Simulation summary

Formula & System & Theory & Remark & O 1s core-level binding energy (CLBE, from the surface's pre-adsorption vacuum level, aligned to one measured peak) [eV] & ΔBE(O 1s) vs. the substrate peak [eV] & Initial-state part of BE(O 1s) − BE(substrate O 1s) [eV] & Relaxation contribution to the O 1s chemical shift with respect to the substrate peak [eV] \\
\hline
hydroxylated monoclinic HfO2(-111) surface (2.3 terminal OH/nm², 2.3 bridging OH/nm²) & surface O atom (bonded to 3 Hf, and to Mo of the adsorbate; 1.1 Å below the adsorbate-free surface's top heavy atom) beside the adsorbed product of the step O-MoCl4* + H2O → O-MoCl3(OH)* + HCl (earlier: MoCl5 binds at O-H and loses Cl as HCl), θ = 0.76 nm⁻² & r2SCAN ΔSCF on r2SCAN+rVV10 geometries & its lab check passed, but had no case like this; the product may have lower forms & 535.79 & 0.58 & 0.73 & -0.15 \\